La2MgNi3Ge4 in P-4m2 by DFT-r2SCAN => density of states at the Fermi level 0.45 per eV per atom